DFT results

Within ωB97M-V//ωB97X-D3(BJ), the gas-phase dissociation Se(tBu)2⁻ (in loosely held pieces) → Se(tBu)⁻ + tBu (remark: not checked against measurements; the ion is at best metastable) is found to have a dissociation energy at 0 K of 0.27 eV.
Within ωB97M-V//ωB97X-D3(BJ), the gas-phase dissociation RhCp(CO)(thf)⁺ → RhCp(thf)⁺ + CO (thf: tetrahydrofuran) (remark: not checked against measurements) is found to have a dissociation energy at 0 K of 1.54 eV.
the gas-phase dissociation S(NEt2)2⁺ → S(NEt2)⁺ + NEt2 was studied in ωB97M-V//ωB97X-D3(BJ) (remark: not checked against measurements), where its dissociation energy at 0 K equals 2.47 eV.
the gas-phase dissociation BCl(NMe2)2⁺ → BCl(NMe2) + NMe2⁺ (rearranged) was studied in ωB97M-V//ωB97X-D3(BJ) (remark: not checked against measurements), where its dissociation energy at 0 K equals 2.62 eV.
the reaction TaCl$_{4}$(NiPr$_{2}$)⁺(g) → TaCl$_{3}$(NiPr$_{2}$)(g) + Cl⁺(g) was studied in ωB97M-V//ωB97X-D3(BJ) (remark: not checked against measurements; the ion is at best metastable), where its dissociation energy at 0 K equals 8.33 eV.
Within ωB97M-V//ωB97X-D3(BJ), WCl$_{5}$(NiPr$_{2}$)⁻(g) → WCl$_{4}$(NiPr$_{2}$)(g) + Cl⁻(g) (remark: not checked against measurements; far from the other functionals) is found to have a dissociation energy at 0 K of 1.98 eV.
Within ωB97M-V//ωB97X-D3(BJ), the gas-phase dissociation CrO2(OEt)2⁺ → CrO(OEt)2⁺ + O (remark: not checked against measurements; the double hybrid and the other functionals disagree; the ion is at best metastable) is found to have a dissociation energy at 0 K of 2.64 eV.
Within ωB97M-V//ωB97X-D3(BJ), CO loss from the weakly bound gas-phase complex GeCl$_{2}$(CO)⁻ to give GeCl$_{2}$⁻ (remark: not checked against measurements) is found to have a dissociation energy at 0 K of 0.11 eV.
[CoCl$_{2}$(AsH$_{3}$)]⁻ (loose complex) → Cl⁻ + CoCl(AsH$_{3}$) in the gas phase was studied in ωB97M-V//ωB97X-D3(BJ) (remark: not checked against measurements), where its dissociation energy at 0 K equals 2.12 eV.
the gas-phase dissociation P(NH2)(OtBu)2⁻ (in loosely held pieces) → P(OtBu)2 + NH2⁻ was studied in ωB97M-V//ωB97X-D3(BJ) (remark: not checked against measurements; the ion is at best metastable), where its dissociation energy at 0 K equals 2.72 eV.
the gas-phase dissociation Sb(tBu)Cl2⁺ → SbCl2 + tBu⁺ was studied in ωB97M-V//ωB97X-D3(BJ) (remark: not checked against measurements), where its dissociation energy at 0 K equals 0.41 eV.
the gas-phase dissociation HfCl3(hmds)⁺ → HfCl2(hmds)⁺ (rearranged) + Cl (hmds: bis(trimethylsilyl)amido) was studied in ωB97M-V//ωB97X-D3(BJ) (remark: not checked against measurements), where its dissociation energy at 0 K equals 1.92 eV.
the gas-phase dissociation Si(OMe)3(acac)⁻ → Si(OMe)3 + acac⁻ (acac: acetylacetonato) was studied in ωB97M-V//ωB97X-D3(BJ) (remark: not checked against measurements), where its dissociation energy at 0 K equals 2.57 eV.
Within ωB97M-V//ωB97X-D3(BJ), the gas-phase dissociation BMe2(CH2SiMe3)⁺ → BMe(CH2SiMe3) + CH3⁺ (remark: not checked against measurements) is found to have a dissociation energy at 0 K of 5.25 eV.
Within ωB97M-V//ωB97X-D3(BJ), the gas-phase dissociation ScCl2(NiPr2)⁺ → ScCl2⁺ + NiPr2 (remark: not checked against measurements) is found to have a dissociation energy at 0 K of 3.37 eV.
Within ωB97M-V//ωB97X-D3(BJ), the gas-phase dissociation TeMe(OtBu)⁻ → Te(OtBu)⁻ + CH3 (remark: not checked against measurements) is found to have a dissociation energy at 0 K of 0.94 eV.
Within ωB97M-V//ωB97X-D3(BJ), the gas-phase dissociation YCl3(thf)⁻ → YCl2(thf) + Cl⁻ (thf: tetrahydrofuran) (remark: not checked against measurements) is found to have a dissociation energy at 0 K of 2.43 eV.
Within ωB97M-V//ωB97X-D3(BJ), the gas-phase dissociation Mo(CO)5(NMe3)⁻ (in loosely held pieces) → Mo(CO)5⁻ + NMe3 (remark: not checked against measurements) is found to have a dissociation energy at 0 K of 0.17 eV.
cleavage of free Co(CF$_{3}$)(CO)$_{4}$⁺ into Co(CF$_{3}$)(CO)$_{3}$ and CO with the charge remaining on Co(CF$_{3}$)(CO)$_{3}$ was studied in ωB97M-V//ωB97X-D3(BJ) (remark: not checked against measurements; far from the other functionals; the double hybrid and the other functionals disagree), where its dissociation energy at 0 K equals 0.91 eV.
Within ωB97M-V//ωB97X-D3(BJ), the gas-phase dissociation SeMe(tBu)⁺ → Se(tBu) + CH3⁺ (remark: not checked against measurements) is found to have a dissociation energy at 0 K of 4.46 eV.
MoCl$_{5}$(NiPr$_{2}$)⁻(g) → MoCl$_{4}$(NiPr$_{2}$)(g) + Cl⁻(g) was studied in ωB97M-V//ωB97X-D3(BJ) (remark: not checked against measurements), where its dissociation energy at 0 K equals 1.65 eV.
Within ωB97M-V//ωB97X-D3(BJ), the gas-phase dissociation Mn(OH)(hfac)⁺ → Mn(hfac) + OH⁺ (hfac: hexafluoroacetylacetonato) (remark: not checked against measurements) is found to have a dissociation energy at 0 K of 8.65 eV.